Simulation summary

According to sX-LDA, HfZr2Cu in P4/mmm has a calculated bandgap of 0.00 eV.